compound & symmetry & functional & result \\
\hline
HfMn3Rh3Pd & R-3m & r2SCAN & heat of formation -0.64 eV atom⁻¹ \\
Sc$_2$Sn & Pnma, no. 62 & r2SCAN & calculated E$_g$ 0.00 eV \\